Simulation summary

Calculations on HgCPN in P2$_{1}$/m with DFT-LDA yield a mean electron effective mass of 0.82 m_e.
With DFT-LDA, we obtain for K$_{3}$SbTe$_{3}$ in R3m a mean electron effective mass of 0.49 m_e.
Calculations on SrTiN2 in I-42d with r2SCAN+D3(BJ)-ATM (remark: doubtful) yield a mean electron effective mass of 1.67 m_e.
Calculations on Rb$_{2}$Pt in Fm$\bar{3}$m with TPSS yield a mean electron effective mass of 0.61 m_e.
Calculations on LuGaAl$_{2}$Se$_{6}$ in R3m with r2SCAN+D3(BJ)-ATM yield a mean electron effective mass of 0.21 m_e.
Calculations on TiSi$_{4}$C$_{5}$ in P3m1 with r2SCAN+D3(BJ) yield a mean electron effective mass of 1.03 m_e.
With PBEsol+D3(BJ), we obtain for ZnCdHgAsI$_{3}$ in Pm a mean electron effective mass of 0.14 m_e.
With WC, we obtain for Sr$_{4}$SeTe$_{3}$ in Cmmm (remark: doubtful) a mean electron effective mass of 0.34 m_e.
Calculations on MgZn$_{4}$S$_{2}$Se$_{3}$ in R3m with r²SCAN yield a mean electron effective mass of 0.17 m_e.
Calculations on Tl$_{2}$PbI$_{2}$Cl$_{2}$ in Cm with MVS yield a mean electron effective mass of 0.79 m_e.
Calculations on Cd$_{2}$I$_{3}$Cl$_{3}$ in C2 with GGA-PBEsol yield a mean electron effective mass of 1.17 m_e.
Calculations on Fr$_{2}$Na$_{3}$I$_{3}$Cl$_{2}$ in Cm with GGA-PBEsol yield a mean electron effective mass of 0.31 m_e.
With r²SCAN, we obtain for MgZnRb$_{2}$F$_{6}$ in Fm$\bar{3}$m a mean electron effective mass of 0.51 m_e.
With optB86b-vdW, we obtain for RbCaSbBr$_{6}$ in P312 a mean electron effective mass of 0.90 m_e.
With TASK, we obtain for BeMg$_{3}$Se$_{4}$ in I$\bar{4}$2m a mean electron effective mass of 0.40 m_e.
With MGGAC, we obtain for Cu$_{2}$HgSiSe$_{2}$Te$_{2}$ in C2 a mean electron effective mass of 0.14 m_e.
Calculations on B$_{4}$P$_{2}$AsSb in R3m with GFN1-xTB (tight binding) yield a mean electron effective mass of 0.40 m_e.
Calculations on Be$_{3}$Zn$_{5}$S$_{5}$Se$_{3}$ in P3m1 with r²SCAN yield a mean electron effective mass of 0.25 m_e.
Calculations on HfTi$_{2}$SiC$_{4}$ in P3m1 with GGA-PBEsol yield a mean electron effective mass of 0.60 m_e.
Calculations on LuScSi$_{2}$O$_{7}$ in C2 with r²SCAN yield a mean electron effective mass of 2.17 m_e.
With GGA-PBEsol, we obtain for tetragonal K2AgOBr in P4/mmm a mean electron effective mass of 0.34 m_e.
Calculations on RbKAuP in Ama2 with r²SCAN yield a mean electron effective mass of 0.36 m_e.
Calculations on IBr$_{3}$Cl$_{4}$ in Pm with rVV10 (remark: doubtful) yield a mean electron effective mass of 2.12 m_e.
With r2SCAN+rVV10, we obtain for In$_{2}$PbBr$_{6}$ in R3 a mean electron effective mass of 0.98 m_e.
Calculations on BaAu$_{2}$SiSe$_{2}$Te$_{2}$ in C2 with rev-vdW-DF2 (remark: doubtful) yield a mean electron effective mass of 0.46 m_e.
Calculations on PtHgF6 in R-3 with GGA-PBEsol yield a mean electron effective mass of 2.23 m_e.
With r²SCAN, we obtain for BaMgLi$_{2}$V$_{2}$O$_{8}$ in P$\bar{3}$ a mean electron effective mass of 4.51 m_e.
With HLE16, we obtain for Na2Al2OSe3 in C2 a mean electron effective mass of 0.40 m_e.
With vdW-DF2, we obtain for AuCdI$_{3}$ in C2/m a mean electron effective mass of 0.17 m_e.
With GGA-PBEsol, we obtain for Na$_{2}$InGaTe$_{4}$ in I$\bar{4}$2m a mean electron effective mass of 0.13 m_e.
Calculations on InBiSb2Se2Te4 in Pm with BEEF-vdW yield a mean electron effective mass of 0.33 m_e.
Calculations on CsPbSe$_{3}$ in P$\bar{1}$ with GGA-PBEsol (remark: doubtful: two programs disagree under PBEsol) yield a mean electron effective mass of 0.36 m_e.